{"compound": "tetragonal Ti2RhNi", "space_group": "P4/mmm", "method": "MS-PBEl", "density of states within about 0.2 eV of the Fermi energy [states/eV per atom]": 1.058, "Fermi-surface average of v_F [10⁵ m/s]": 2.723}
{"compound": "monoclinic ScBiS2", "space_group": "C2/c", "system": "-2.4% uniaxial strain along [010]", "method": "DFT (r2SCAN)", "density of states within about 0.2 eV of the Fermi energy [states/eV per atom]": 0.117, "σ (uniaxial, tension positive) [GPa]": -1.730}
{"compound": "CdSe", "space_group": "Fm-3m", "method": "AM05", "density of states within about 0.2 eV of the Fermi energy [states/eV per atom]": 0.310, "Fermi-surface average of v_F [10⁵ m/s]": 4.130}
{"compound": "orthorhombic Zr2CoIr3In2", "space_group": "C222", "system": "+3% biaxial strain in the (010) plane, other dimensions held", "method": "rev-vdW-DF2", "density of states within about 0.2 eV of the Fermi energy [states/eV per atom]": 0.426}